First-principles data

DFT-PBEsol run on (010) orthorhombic Ni2Ge surface, t_film = 7.6 Å finished: density of states within about 0.2 eV of the Fermi level = 0.630 states/eV per atom
DFT (LDA) run on ScYSiO5 (space group C2) (remark: doubtful: it includes the strain energy of another functional's geometry) finished: formation energy = -3.72 eV per atom
MS2 run on Ge3Si3N8 (space group C2), neutral O interstitial, 28-atom cell, from the pure elements (remark: doubtful: it includes the strain energy of another functional's geometry) finished: formation energy = 1.04 eV
DFT-PBE run on CuAg3I4 (space group P-43m) (remark: doubtful) finished: static dielectric constant = 7.8
PET-OMAD-S (machine-learned potential) run on AlSi5Ge6 (space group P3m1), dopants on nearby sites finished: interaction energy of the pair (negative for attraction) = 0.584 eV
PBE+D3(BJ) run on ZnSnSe2 (space group R3m), two-dimensional (2D) nanosheet, 1 layer thick (remark: doubtful) finished: electron affinity = 3.96 eV
DFT-PBEsol run on Na3CuO2 (space group C2/c), Ca substituting for Na (4-fold site), 1 in 12 finished: lattice constant a = 8.009 Å, lattice constant b = 10.66 Å, lattice constant c = 5.323 Å, mean distance from the doped site to its 4 nearest neighbours = 2.293 Å, change in volume per atom = 4.140 %
DFT-PBEsol run on (10-10) hexagonal diamond Sn surface, 4.0 Å layer with hydrogen surface passivation finished: electron affinity = 3.64 eV
DFT-HSE06 run on CaMgSi (space group Pnma), (001) surface, 16.5 Å film (remark: doubtful: the step to a band edge, which was taken from another method's bands, may not hold here) finished: electron affinity = 2.27 eV
DFT-PBEsol run on Si7Ge5N16 (space group P1) finished: calculated widest gap near the Fermi level = 3.458 eV, calculated gap between filled and empty levels = 3.458 eV
DFT (LDA) run on InPb, (010) film, about 10 Å thick ({110} on the underlying cubic axes), with Mg for the outermost In finished: work function = 3.90 eV
PBE+D3(BJ) run on antifluorite K2O (space group Fm-3m), (110) surface, 9.0 Å film finished: electron affinity = 1.36 eV
DFT-r2SCAN run on BN, Si substituting for B in a sheet, 1 in 16 (remark: doubtful) finished: ionization energy = 4.73 eV
DFT (LDA) run on ordered Cd0.75Zn0.25Se (space group Pmm2) finished: formation energy = -0.56 eV per atom
MACE-MPA-0 (machine-learned potential) run on KNaAu2S2 (space group Amm2) (remark: doubtful: it relaxed to a cell whose proportions differ from the given one's by over 8%) finished: volume = 28.6 Å³ per atom
PET-OMat-S (machine-learned potential) run on YLa3N4 (space group Pm-3m) finished: volume = 17.8 Å³ per atom
DFT-r2SCAN run on ordered In0.5Al0.5P0.75As0.25 (space group Pm), Si on the As site (Si(As)), 1/4 substitution finished: substitution energy = 2.03 eV
DFT-PBEsol run on L12 NiFe3 finished: density of states within about 0.2 eV of the Fermi level = 1.409 states/eV per atom, mean Fermi velocity = 2.495 10⁵ m/s, spin polarisation near the Fermi level = 11.76 %, largest spin moment on one atom = 1.924 μB
HSE06@PBE run on ordered In0.5Ga0.5S0.25Se0.75 (space group P3m1), at a (0001) biaxial strain of +1%, indices referred to the ordered structure's axes finished: calculated widest gap near the Fermi level = 0.718 eV, calculated gap between filled and empty levels = 0.718 eV
DFT-r2SCAN run on Sn2VNbO8 (space group Immm) finished: formation energy = -2.37 eV per atom
DFT-r2SCAN run on (11-20) 2H-Si0.5Ge0.5 surface, 3.9 Å layer with hydrogen surface passivation finished: distance between the film's outermost nuclei other than H = 1.909 Å, shortest distance between two atoms other than H = 2.376 Å
PET-OMat-S (machine-learned potential) run on zinc-blende NbN (space group F-43m), (110) surface, 10.1 Å film finished: surface energy = 0.67 J/m²
HSE06@PBE run on ordered Ge0.5Si2.5N4 (space group I-4), C on the N site (C(N)) (next to 1 Ge and 2 Si), 1/16 substitution (remark: doubtful) finished: calculated widest gap near the Fermi level = 2.274 eV
DFT-PBEsol run on AuSn2In2 (space group C2), Li substituting for Au (site 1 of 2), 1 in 6 finished: density of states within about 0.4 eV of the Fermi level = 0.416 states/eV per atom